1. anhydrite (calcium sulfate), (001) surface, d_slab = 10.5 Å: r2SCAN+D3(BJ) ionization potential 7.46 eV
2. Au2O3 in Fdd2, (010) surface, 13.0 Å film: HSE06@PBE (remark: doubtful: the step to a band edge, which was taken from another method's bands, may not hold here) computed min. direct gap 1.152 eV
3. cubic zinc copper cobalt sulfide ZnCuCo4S8 in F-43m: PET-OMat-S (machine-learned potential) arithmetic mean of the Voigt and Reuss shear moduli 38.11 GPa, Young's modulus (Voigt–Reuss–Hill average) 101.6 GPa, max. Γ phonon freq. (computed cell) 391.3 1/cm, mixing enthalpy with respect to I41/amd CuCo2S4 and I41/amd ZnCo2S4 -0.105 meV atom⁻¹, Poisson's ratio from the Hill-averaged bulk and shear moduli 0.333, longitudinal sound speed in the polycrystalline material 5.677 km s⁻¹
4. trigonal ordered MoS1.5Se0.5 in P3m1, neutral S vacancy defect (site 2 of 3), supercell size: 24 atoms: LAK computed energy gap between occupied and unoccupied states 0.155 eV
5. monoclinic ordered Au2As2.5P0.5 in Cm: PET-OMat-S (machine-learned potential) aggregate shear-wave velocity V_S 1.517 km s⁻¹, θ_D from the mean sound velocity 179.6 K
6. B2 MnZn in Pm-3m, Cu substituting for Zn, 1 in 16: PET-OMat-S (machine-learned potential) substitutional energy 0.26 eV
7. Cd5S3Se2 in I-4m2, (100) surface, 4.2 Å film: DFT (PBEsol) E_vac − E_CBM 3.86 eV
8. Ga3TeS2, sheet: hybrid DFT (HSE06) computed energy gap 2.53 eV
9. tetragonal Fe2As in P4/nmm: revPBE density of states N(E) averaged over approximately E_F ± 0.4 eV 0.958 states/eV per atom, spin polarization around the Fermi energy -52.79 %, max. atomic spin moment m_s 2.511 μB; vs experiment: ordered moment = 1.28 μB (for Fe, 290 K, Fe I site)
10. orthorhombic FePI in Pmn21, neutral interstitial Cu, supercell size: 24 atoms: DFT (LDA) (remark: doubtful) total spin moment per cell 0.008 μB, max. atomic spin moment m_s 0.002 μB
11. 1T-Sc2CCl2: HSEsol computed min. direct gap 1.972 eV
12. (010)-oriented m-hafnium oxide surface, d_slab = 7.8 Å: DFT (PBE) E_vac − E_CBM 1.91 eV; vs experiment: HfO2 (phase not stated): electron affinity = 2.5 eV
13. RhBi intermetallic, (10-10) slab, roughly 7 angstroms thick: RPBE (remark: doubtful) density of states N(E) averaged over approximately E_F ± 0.2 eV 0.857 states/eV per atom
14. (11-20)-oriented hexagonal Na6SbBi surface in P-6m2, d_slab = 5.4 Å: DFT (PBEsol) computed energy gap 0.37 eV
15. monoclinic PtHfSe3Te in Pm, two-dimensional crystal, 2-layer-thick film: PBE+D3(BJ) mean nearest-neighbour distance 2.589 Å, thickness between the outermost atoms 9.897 Å, average spacing between neighboring layers 6.162 Å
16. tetragonal NiAl4 intermetallic in I4/m, (110) surface, d_slab = 17.3 Å: DFT (PBEsol) E_vac − E_F 4.40 eV